First-principles data

We ran rev-vdW-DF2 on a sheet of SnSb2Te4 (space group R-3m) (1 layer) and found that its ionisation energy is 5.1 eV.

We ran PBE0@PBE on Al₂GaInN₄(100) surface (space group I-4) (11.3 Å thin film) and found that its ionisation energy is 5.9 eV.